## Al-doped polar orthorhombic HfO2 (Pca2₁) with Al on 6.25% of cation sites and charge-compensating vacancies on 1.56% of O sites, (001) film at -1% biaxial strain, one quasi-random Hf30Al2O63 cell
r²SCAN+rVV10 results
mean Born effective charge of Al: 3.36 e
mean Born effective charge of Hf: 5.16 e
mean Born effective charge of O: -2.56 e

## amorphous InGaZnO4 with 6.9 OH per nm², reaction O-H* + SiH3(NiPr2) → O-SiH3* + HNiPr2 (first ligand exchange), 1.16 nm² cell
r²SCAN+rVV10 results
remark: this method missed its lab check on barriers; a higher saddle may lie on the way; one patch of a glass that a learned potential made; the by-product is still bonded
reverse barrier (from the adsorbed products): 0.87 eV

## HI on Cl-precovered Mo(110) (8.9 Cl/nm²), 1.12 nm² cell
rev-vdW-DF2 results
remark: this method missed its lab check on clean surfaces; an adsorbed state may be short-lived; it binds differently on the clean surface
change in adsorption energy from the clean surface (positive if weaker): 0.71 eV

## atomic F adsorbed on Ir(211) precovered with 16.4 Si per nm², 1.09 nm² cell
rev-vdW-DF2 results
remark: this method missed its lab check on clean surfaces; the surface itself rearranges; the layer is metastable
adsorption energy (negative if bound): -5.58 eV
change in adsorption energy from the clean surface (positive if weaker): -1.33 eV

## α-alumina (R-3c), C replacing Al neighboring N replacing O, charge +1, spin 1/2, about C1 symmetry, nucleus: O with 3 Al at 1.80 to 1.93 Å, 2.49 Å from the atom with the most spin
HSE06 results
remark: this charge is never the stable one
isotropic ¹⁷O hyperfine coupling a: -40.1 MHz
axial ¹⁷O hyperfine coupling b (A∥ = a + 2b): -37.2 MHz
quadrupole coupling eQVzz/h of ¹⁷O: 1.65 MHz
field-gradient asymmetry η: 0.39
net spin on the atom (in its Voronoi cell): 0.221 electrons
net s spin on the atom (in its PAW sphere): 0.007 electrons

## gas-phase dissociative electron attachment e⁻ + Cu(CO)2 → Cu(CO)⁻ (as loosely held pieces) + CO
ωB97M-V//ωB97X-D3(BJ) results
remark: not checked against measurements; a ground state's spin is unsure
thermochemical threshold energy at 0 K: 0.18 eV

## monoclinic (P21/c) Hf0.5Zr0.5O2 with Ba on 3.12% of the cation sites and compensating vacancies on 1.56% of the O sites, clamped to the polar phase's (111) plane at +2% biaxial strain, in its own lowest orientation, one quasi-random Zr16Hf15BaO63 cell
r²SCAN+rVV10 results
mean Born effective charge of Ba: 2.89 e
mean Born effective charge of Hf: 5.19 e
mean Born effective charge of Zr: 5.25 e
mean Born effective charge of O: -2.62 e

## sinoite (disilicon dinitride oxide), H in an interstitial position neighboring H in an interstitial position, in its lowest form at each charge
HSE06 results
remark: the pair may not be bound; not checked against measurements
relaxation volume (charge +2, Fermi level at the valence band top): -4.7 Å³
relaxation volume (charge +2, Fermi level at the conduction band bottom): 13.8 Å³
slope of the formation energy with tensile biaxial strain in the (001) plane (charge +2, Fermi level at the valence band top): 74 meV/%
slope of the formation energy with tensile strain under uniaxial stress along [100] (charge +2, Fermi level at the valence band top): 32 meV/%

## reaction CCHC* → CHC* + C* on Rh(111) precovered with 4.0 CO per nm², 1.01 nm² cell
harmonic transition-state theory on rev-vdW-DF2 results
remark: this method missed its lab check on clean surfaces' barriers
log10 of the forward rate constant in s⁻¹ (200 °C): 1.2
log10 of the forward rate constant in s⁻¹ (300 °C): 3.4
log10 of the forward rate constant in s⁻¹ (400 °C): 5.0
log10 of the backward rate constant in s⁻¹ (300 °C, per site at unit coverages): 3.7

## interstitial fluorine in amorphous indium gallium zinc oxide (In:Ga:Zn = 3:2:1), at a site where it rests at charge -1 as a fluoride ion, with F bonded to In at 2.05 Å, Zn at 2.12 Å, Fermi level at the conduction band minimum, against ½F2
HSE06 (relaxed in HSE06) results
remark: a learned potential made the glass; not checked against measurements; one site in one model
formation energy (charge -1): -2.66 eV

## Au3Cd (Pm-3m), r2SCAN structure
PBEsol + Boltzmann transport with a constant relaxation time results
remark: the same calculation in r2SCAN missed its lab check on Hall coefficients for a constant mean free path
ordinary weak-field Hall coefficient at 295 K (negative if electron-like): -0.349 ×10⁻¹⁰ m³/C

## argutite (germanium dioxide), Ge-site vacancy, charge 0, spin 1, about Cs symmetry, nucleus: Ge with 6 O at 1.73 to 2.17 Å, 2.96 Å from the atom with the most spin
PBEsol on HSE06 geometries results
remark: a lower, rearranged state exists; the state is in doubt; the ground state is unsure
quadrupole coupling eQVzz/h of ⁷³Ge: 48.7 MHz
net spin on the atom (in its Voronoi cell): 0.009 electrons

## gas-phase DEA reaction TiF(OH)2 + e⁻ → Ti(OH)2 + F⁻
r²SCAN-D4//ωB97X-D3(BJ) results
remark: not checked against measurements
thermochemical threshold energy at 0 K: 3.18 eV

## strained Si(001)-2x1:H (−3.0% in-plane, negative for compression), reaction Ge2H6(g) + H* → GeH3* + GeH4(g) (exchange with a surface group; the two bonds swap partners) at a surface Si atom, 2.22 nm² cell
transition-state theory on ωB97M-V//r²SCAN+rVV10 results
remark: not checked against measurements; a lower path may exist
log10 of the rate of crossing the barrier in s⁻¹ (from the gas at 1 Torr, per free site, 400 °C): -17.9
log10 of the rate of crossing the barrier in s⁻¹ (from the gas at 1 Torr, per free site, 600 °C): -13.1
log10 of the rate of crossing the barrier in s⁻¹ (from the gas at 1 Torr, per free site, 800 °C): -10.0
log10 of the rate of crossing the barrier in s⁻¹ (from the gas at 1 Torr, per free site, 1000 °C): -7.9
log10 of the rate constant of crossing the barrier in s⁻¹ (from the adsorbed state, 400 °C): -9.8
log10 of the rate constant of crossing the barrier in s⁻¹ (from the adsorbed state, 600 °C): -4.4

## Mo/Si-terminated A15 Mo3Si(100) under a thin melt-quenched TiN layer, layer of 44 atoms per nm², mean of 2 samples, 95 Å² surface cell
PBEsol + Boltzmann transport results
remark: the same calculation in r2SCAN missed its lab check on pure metals; a learned potential made the layer; so thin a layer can crystallize, which makes the result depend on the cell
diffuseness 1 - p of electron scattering (share of drift momentum lost, 0 if specular): 0.762
added resistivity times thickness per surface of a thick film (averaged over current directions): 15.11 μΩ cm nm
added resistivity times thickness per surface of a thick film (current along the less resistive of two perpendicular surface axes): 14.73 μΩ cm nm
added resistivity times thickness per surface of a thick film (current along the more resistive of two perpendicular surface axes): 15.50 μΩ cm nm

## AlOF in amorphous form, top Al atom (originally bonded to 4 F and 2 O) carrying 2 CO, in a rebuilt form of the surface, 1.39 nm² cell
r²SCAN+rVV10 results
remark: a state may be metastable; one site of one small amorphous model
Bader charge of the Al atom: 2.60 e
total Bader charge of the ligands: -0.11 e
outward displacement of the Al atom: -0.11 Å
length of the Al atom's shortest bond to the surface: 1.82 Å
number of the Al atom's remaining bonds to the surface: 4

## atomic Al on the Al-terminated NiAl(100) surface, 1.0 nm² cell
rev-vdW-DF2 results
remark: lies above a mixture of thinner and denser layers in rev-vdW-DF2
work function (10.0 per nm²): 4.51 eV
mean Bader charge per adsorbate (10.0 per nm²): 0.01 e

## BaCuP (P63/mmc), r2SCAN structure
r²SCAN + SOC results
product ρλ of resistivity and mean free path (constant mean free path, along a): 88.3 ×10⁻¹⁶ Ω m²
product ρλ of resistivity and mean free path (constant mean free path, along c): 179 ×10⁻¹⁶ Ω m²
product ρλ of resistivity and mean free path (constant mean free path, from the conductivity's mean over directions): 106 ×10⁻¹⁶ Ω m²

## pair of neutral Co and As atoms in vacuum, lowest electronic state found, relative to the separate atoms
scalar-relativistic ωB97M-V results
remark: not checked against measurements
interaction energy (0.25 Å apart): 9243.5 eV
interaction energy (0.3 Å apart): 6046.2 eV
interaction energy (0.35 Å apart): 4101.4 eV
interaction energy (0.4 Å apart): 2766.0 eV
interaction energy (0.45 Å apart): 1927.9 eV
interaction energy (0.5 Å apart): 1390.8 eV

## monoclinic zirconia (P2_1/c), Hg replacing Zr, net spin 0 μB at charge 0 and 1 μB at charge -1, in a metastable form at charge 0
r²SCAN results
remark: a lower electronic state was found; one charge is never the lowest (negative U); the host also self-traps holes; such barriers missed their lab check, and real ones can be far lower
classical capture barrier from the configuration-coordinate curves (hole capture at charge -1): 0.03 eV
Marcus capture barrier (hole capture at charge -1): 0.05 eV

## cleavage of the FeCl–O bond in gas-phase FeOCl
PBE0-D3(BJ)//ωB97X-D3(BJ) results
remark: not checked against measurements; a ground state's spin is unsure
bond dissociation energy at 0 K: 4.44 eV

## reaction AlCpCl* → AlCl* + (Cp)* on Al/Co-terminated CoAl(110)
harmonic transition-state theory on RPBE//rev-vdW-DF2 results
log10 of the forward rate constant in s⁻¹ (200 °C): 9.7
log10 of the forward rate constant in s⁻¹ (300 °C): 10.4
log10 of the forward rate constant in s⁻¹ (400 °C): 10.8
log10 of the backward rate constant in s⁻¹ (300 °C, per site at unit coverages): 10.5

## HI adsorbed on Al-terminated γ-TiAl(110)
optB88-vdW//rev-vdW-DF2 results
remark: the same calculation in rev-vdW-DF2 missed its lab check
adsorption energy (negative if bound): -0.33 eV

## amorphous In-Zn oxide (In:Zn = 1:1), O atom (bonded to 3 In and 1 Zn at 2.06 to 2.30 Å), defect-free, quenched sample 3
r²SCAN results
remark: such values missed their lab check; a learned potential made the glass
quadrupole coupling C_Q of ¹⁷O: -2.83 MHz
field-gradient asymmetry η: 0.82

## interstitial H near the amorphous-SiO2-on-amorphous-InGaZnO4 interface (model 2), 2.0 Å into the amorphous SiO2 from interface 2, bonded to 1 O at charge +1, bonded to 1 Ga + 1 In at charge -1, Fermi level at the VBM of amorphous InGaZnO4, against H2 molecules
HISS results
remark: one site in one model; not checked against measurements
formation energy (charge +1): -3.78 eV

## β-Ga2O3 (C2/m), C on O's site, charge +3, spin 1/2, on the O site with 3 Ga at a mean 1.91 Å, about C1 symmetry, nucleus: Ga with 4 O at 1.79 to 1.95 Å, 2.59 Å from the atom with the most spin
r²SCAN on HSE06 geometries results
remark: this charge is never the stable one
quadrupole coupling eQVzz/h of ⁶⁹Ga: 38.5 MHz
net spin on the atom (in its Voronoi cell): 0.018 electrons

## Lu-doped polar orthorhombic Hf0.5Zr0.5O2 (Pca2₁) with Lu on 12.5% of cation sites and charge-compensating vacancies on 3.12% of O sites, stress-free, one quasi-random Hf14Zr14Lu4O62 cell, single domain, axis 1 the long one and 3 along the polarization as counted from fluorite
LDA results
remark: not checked against measurements
elastic constant C11: 358 GPa
elastic constant C22: 398 GPa
elastic constant C33: 401 GPa
elastic constant C23: 142 GPa
elastic constant C13: 132 GPa
elastic constant C12: 160 GPa

## interstitial hydrogen in amorphous In2O3, 180-atom sample no. 7
r²SCAN results
remark: a learned potential made the glass; not checked against measurements; the RPA puts such levels lower in energy; corrected for the glass's own relaxation
transition level below conduction band (+1/-1, between each charge's most stable site, counting only the hydride at -1): -1.62 eV
transition level below conduction band (+1/-1, between each charge's most stable site): -1.06 eV

## bare CuO(111) surface, ligand transfer O* + NbF5 → O-NbF4* + F*, which hands F to a top Cu atom (originally bonded to 3 O), 1.39 nm² cell
r²SCAN+rVV10 results
remark: not checked against measurements; r2SCAN+rVV10 distorts this crystal's cell
adsorption energy before reaction (negative if bound): -2.41 eV
reaction energy (from the separated reactants to the product): -2.17 eV

## AlN(0001) with 3/4 ML of F (1 ML = one per top-layer Al atom), surface F atom (bonded to Al; level with the surface's top heavy atom; one of 3 alike)
PBEsol ΔSCF on r²SCAN+rVV10 geometries results
remark: its lab check passed, but had no case like this; the slab has an unscreened polarization field
core-level F 1s binding energy (from the vacuum level, calibrated to one measured line): 690.73 eV

## amorphous SiO2 with 4.1 OH per nm², reaction O-H* + TiCl4 → O-TiCl3* + HCl at a full inhibitor layer of bis(dimethylamino)dimethylsilane (bound by SiMe2(NMe2)2 + H* → SiC4H12N* + C2H7N; 2.1 per nm²), less one molecule per cell,, 1.45 nm² cell
r²SCAN+rVV10 results
remark: an unconfirmed saddle; one patch of a glass that a learned potential made; the reference layer relaxed to a lower form; the slab has a lower form
Bader charge of the reacting O atom at the transition state: -1.44 e
Bader charge of the reacting H atom at the transition state: 0.55 e
Bader charge of the reacting Ti atom at the transition state: 2.12 e
Bader charge of the reacting Cl atom at the transition state: -0.65 e

## Nd/F co-substituted TiO2 (α-PbO2 type, 8 f.u., 1 Nd replacing Ti and 1 F replacing O), lowest arrangement found, stress-free
HSE06 on r²SCAN+rVV10 geometries results
remark: the same calculation in r2SCAN+rVV10 missed its lab check; the rutile cell is partly reconstructed; the α-PbO2-type cell is partly reconstructed; these methods wrongly put other TiO2 phases below rutile; the α-PbO2-type cell's phonons weren't tested
energy relative to the rutile phase: 33.6 meV per formula unit